[GGA-PBE] (11-20) ordered In0.8Al0.2As0.4Sb0.6 surface (space group No. 160), 4.5 Å thick layer: surface energy σ = 0.32 J/m^2
[PBE+D3(BJ)] In8TeSSe6 (space group R3m), As substituting for Se (site 1 of 2), 1 in 12: calculated ε(lowest unoccupied) − ε(highest occupied) = 0.000 eV